We ran GGA-PBEsol on La2YTl3S3TeSe2 (P1, no. 1) and found that its volume is 29 Å³ per atom.